PBEsol ΔSCF on HSE06 geometries run on Si3N4 with an overlayer of SiO2, added Al atom (bonded to 3 N at 1.84 to 1.91 Å; 2.1 Å into the amorphous Si3N4 from the interface) at a Si dangling bond (backed by three N) with Al in place of the Si (charge -1; spin moment 1 μB; 2.1 Å into the amorphous Si3N4 from the interface) in a stack (remark: atoms' shifts narrowly missed their lab check; one small model of the interface; the mean of any spin-split line) finished: XPS binding energy of Al 2p from the valence-band edge of amorphous Si3N4, with single-line calibration to experiment = 72.03 eV
DFT-LDA run on perovskite (SrZrO3)_8 cell with 1 O missing and In occupying 2 of the Zr positions, lowest arrangement found, stress-free, space group Pm, pseudocubic axes a ≤ b ≤ c, single domain at 0 K and fixed strain (remark: the same calculation in r2SCAN+rVV10 missed its lab check) finished: lowest principal static k-value = 23.1, middle principal value of the diagonalised static permittivity tensor = 25.9, largest principal zero-frequency dielectric constant = 30.0
r2SCAN+rVV10 run on substrate-free ZrO2 film 6 cation layers thick, cut parallel to the (111) plane of the monoclinic P21/c crystal, bare, doped with 2 N for O and 1 O vacancy per 49 Å² cell, dopants in the middle layers (remark: not checked against measurements) finished: nitrogen doping energy ΔE for film + NH3 → doped film + H2O = 3.259 eV per N, absolute change in vacuum-level offset upon doping = 0.01 eV
LAK on r2SCAN geometries run on amorphous In-Ga oxide (In:Ga = 2:1), O atom (bonded to 2 In and 2 Ga; 2.70 Å from the defect) at an O vacancy holding one H (charge -1; as H on metal; the missing O was bonded to 1 In and 2 Ga; nearest metals In at 1.5 Å, Ga at 2.1 Å, Ga at 2.1 Å, In at 3.2 Å and Ga at 3.4 Å) (remark: such values missed their lab check; a learned potential made the glass; the structure isn't a minimum in HSE06; it may ionize in a larger cell; metals trap two of the electrons, and in HSE06 such forms are almost never as stable as charge +1) finished: oxygen-17 quadrupolar coupling C_Q = 1.46 MHz
r2SCAN+rVV10//rev-vdW-DF2 run on the reaction SiHF2* → SiF2* + H* on Pt(111) (remark: not checked against measurements) finished: Δ_rE for separately adsorbed species = -1.25 eV
transition-state theory with Eckart tunneling on ωB97M-V//ωB97X-D3(BJ) run on gas-phase proton-transfer reaction RuHCl3 + H2 → RuH2Cl2 + HCl (remark: this method missed its lab check on rates; a ground state's spin is unsure; needs a change of spin, so may be far slower; a path in another spin may be far faster) finished: log10 of the high-pressure rate constant k_∞ (cm³ molecule⁻¹ s⁻¹) on the singlet potential energy surface at T = 100 °C = -19.9, log10 of the high-pressure rate constant k_∞ (cm³ molecule⁻¹ s⁻¹) on the singlet potential energy surface at T = 200 °C = -18.0, log10 of the high-pressure rate constant k_∞ (cm³ molecule⁻¹ s⁻¹) on the singlet potential energy surface at T = 300 °C = -16.8, log10 of the high-pressure rate constant k_∞ (cm³ molecule⁻¹ s⁻¹) on the singlet potential energy surface at T = 400 °C = -15.9
PBEsol on HSE06 geometries run on beta-Ga2O3, fluorine–beryllium complex (F_O–Be_Ga), charge +1, spin 1/2, on the Ga site with 4 O at a mean 1.84 Å and the O site with 3 Ga at a mean 1.91 Å, about C1 symmetry, nucleus: O with 1 Be at 1.74 Å and 2 Ga at 1.93 to 2.13 Å, with the most spin finished: isotropic hyperfine interaction with the oxygen-17 nucleus = -34.6 MHz, anisotropic ¹⁷O hyperfine coupling constant b (A∥ = a + 2b) = -83.9 MHz, e²qQ/h for ¹⁷O = -5.42 MHz, site spin magnetisation (Voronoi-cell integration) = 0.548 electrons
HSE06 on r2SCAN geometries run on non-crystalline In-Zn oxide of metal composition In:Zn = 1:2, O atom (bonded to 1 In and 3 Zn; 3.46 Å from the defect) at an O vacancy (charge 0; the missing O was bonded to 2 In and 2 Zn; nearest metals Zn at 1.5 Å, Zn at 1.6 Å, In at 2.3 Å, In at 2.6 Å and Zn at 2.9 Å) (remark: such values missed their lab check; a learned potential made the glass) finished: oxygen-17 quadrupolar coupling C_Q = 2.18 MHz
LAK on r2SCAN geometries run on amorphous 4:1:1 indium-gallium-zinc oxide, O atom (bonded to 3 In and 1 Zn; 2.89 Å from the defect) at an O vacancy holding two H (charge 0; as two H on metals; the missing O was bonded to 3 In; nearest metals In at 2.1 Å, In at 2.2 Å, In at 2.2 Å, In at 3.0 Å and In at 3.4 Å) (remark: such values missed their lab check; a learned potential made the glass) finished: oxygen-17 quadrupolar coupling C_Q = -2.73 MHz
PBEsol on HSE06 geometries run on c-In2O3, zirconium–zinc complex (Zr_In–Zn_In), charge +1, spin 1/2, on the In site with 6 O at a mean 2.19 Å and the In site with 6 O at a mean 2.19 Å, about C1 symmetry, nucleus: In with 6 O at 2.12 to 2.26 Å, 2.26 Å from the atom with the most spin (remark: the isotropic part lacks core polarization) finished: Fermi contact hyperfine parameter a of ¹¹⁵In = -63.7 MHz, axial hyperfine parameter b for indium-115 (with A∥ = a + 2b) = -1.99 MHz
DFT (r2SCAN) run on wurtzite ZnS containing 41.7 at.% calcium relative to total cations, stress-free, one quasi-random Zn28Ca20S48 cell (remark: not checked against measurements) finished: electromechanical coupling factor kt² = 18.8 %
DFT (r2SCAN) run on Al3Ti [I4/mmm], vacancy-mediated migration of rhenium, starting from Re on Al's site and a vacancy of Al, whose lowest pair has Re moved to Ti's site finished: QTAIM charge of Re in the ground-state configuration = -3.76 e, m_Re, lowest-energy state = 0 Bohr magnetons, ΔV_rel (ground state) = -7.2 Å3, minimum Re-Al distance in the ground state = 2.58 Å, minimum Re-Ti distance in the ground state = 2.71 Å
harmonic transition-state theory on rev-vdW-DF2 run on SiBr3CH3* → SiBr2CH3* + Br* on Si-terminated HfSi(210) (b < c < a) (remark: this method missed its lab check on barriers; the saddle is mainly another motion than the bond's breaking) finished: base-10 logarithm of the forward reaction rate constant in s⁻¹ at 200 °C = 10.2, base-10 logarithm of the forward reaction rate constant in s⁻¹ at 300 °C = 10.5, base-10 logarithm of the forward reaction rate constant in s⁻¹ at 400 °C = 10.8, log10 of the backward rate constant in site⁻¹ s⁻¹ at 300 °C and unit coverages = -8.2, log10 of the reactive uptake coefficient per gas-surface collision at T = 300 °C = 0.0
PBEsol ΔSCF on r2SCAN+rVV10 geometries run on F-terminated Si(100)-(2×1) (one F per dimer atom), C atom (in C9H17HfN2; bonded to 3 H and N; one of 4 alike) of reacted HfCp(NMe2)3 (split into C9H17FHfN2 (with F from the slab, with no bond to the surface) and C2H6N (on Si)), coverage 0.85 per nm² (remark: its lab check passed, but had no case like this; other products may be lower) finished: binding energy E_b of the carbon 1s level with respect to the vacuum level of the surface without adsorbates (calibrated to one measured line) = 291.17 eV
harmonic transition-state theory on r2SCAN+rVV10//rev-vdW-DF2 run on the reaction Ru(dmbd)(CO)3* + O* → Ru(CO)3* + CH3C(CH2)C(CH3)CH2O* on Ru(10-15), dmbd: 2,3-dimethylbutadiene (remark: the same calculation in rev-vdW-DF2 missed its lab check on barriers; the barrier may be far too high, as the path may not begin at the reactant's lowest pose) finished: 200 °C forward rate constant per site at unit coverages, log10(k/s⁻¹) = -8.0, 300 °C forward rate constant per site at unit coverages, log10(k/s⁻¹) = -4.2, 400 °C forward rate constant per site at unit coverages, log10(k/s⁻¹) = -1.5, log10 of the backward rate constant in site⁻¹ s⁻¹ at 300 °C and unit coverages = -1.1
DFT (r2SCAN) run on Pd_i in amorphous TiSi, relaxed from the largest voids, mean over sites (remark: this method missed its lab check; a learned potential made the glass; single hops understate the barrier to diffusion) finished: migration barrier of the lowest-energy single hop, relative to its starting site = 1.25 eV, dissolution energy at the saddle point of the lowest-barrier hop, relative to bulk Pd = 0.53 eV
HSE06 on r2SCAN+rVV10 geometries run on WSe2 (6 layers) in stacking configuration AbA→BcB→CaC→AbA→CaC→BcB, sites lettered from the bottom, anions in capitals (remark: not checked against measurements) finished: calculated electronic band gap = 1.60 eV
r2SCAN+rVV10 run on hydroxylated α-Al2O3(0001) surface with 15.3 bridging OH groups per nm², band of the antisymmetric Hf-O stretch of O bonded to two Al and Hf (mixed with the skeletal bend at Al bonded to six O; the higher in wavenumber of 2 such; one mode per cell) at the reacting site after the step O-H* + (O)2HfCl2* → (O)3HfCl* + HCl (earlier: HfCl4 binds at O-H and loses Cl as HCl, then the grafted group loses Cl as HCl to another O-H), 1.4 nm² cell (remark: the product may have lower forms; less sure, as it couples to atoms that were held) finished: band composition (share of the assigned motion) = 45 %
ωB97M-V with measured sublimation enthalpies run on reaction Cu(acac)2(g) + H2(g) → Cu(s) + 2 Hacac(g), Hacac: acetylacetone (enol), acac: acetylacetonate (remark: this method missed its lab check) finished: change in enthalpy on reaction, ΔH, at 298 K = -0.87 eV
DFT-LDA run on ZB Al0.67Sc0.33N containing 2.08% zinc and 2.08% silicon (cation basis), stress-free, one quasi-random Al30Sc16SiZnN48 cell (remark: the same calculation in HSE06 missed its lab check) finished: calculated electronic band gap (counting any defect levels) = 2.36 eV
hybrid DFT (HSE06) run on HfO2/SiO2 on Si(001), Si atom (bonded to 2 O at 1.63 to 1.64 Å and 2 Si at 2.37 to 2.44 Å; 4.6 Å from the defect's centre; 0.2 Å into the Si from the Si/SiO2 interface at the channel's upper face) at interstitial H (charge +1; 0.9 Å into the Si from the Si/SiO2 interface at the channel's upper face) in a stack (remark: one small model of the interface) finished: net charge on Si from ground-state IAO population analysis = 1.10 e
HISS run on O-vacancy defect in an a-In-Sb-O film composition of In:Sb = 5:1 (atomic), mean over sites (remark: a learned potential made the glass; not checked against measurements; some of its traps are shallow in r2SCAN, and may ionise in a larger cell; leaves out sites that trap nothing; at some sites another trap is over 1 eV lower) finished: (+2/0) transition level below the conduction band = -0.07 eV, CTL (+2/0) depth from the CBM, including any downhill hop at each charge = -0.28 eV, trap depth of ε(+2/0) below the CBM, no hop between the two charge states = 0.09 eV
DFT (PBEsol) run on Co [Fm-3m], in shear on (111) along [11-2], other stresses relaxed finished: strain energy at 1.4% shear strain = 0.6 meV per atom, strain energy at 3.5% shear strain = 3.4 meV per atom, strain energy at 7% shear strain = 12.1 meV per atom
DFT (r2SCAN) run on A-type La2O3, vacancy–yttrium complex (Vac_O–Y_La), in its lowest form at each charge (remark: not checked against measurements) finished: (+1/0) donor level above the valence band = 3.50 eV, dε(+1/0)/dP, referenced to the VBM = 12 meV/GPa, d(E_C − E_T)/dp, +1/0 level = -10 meV/GPa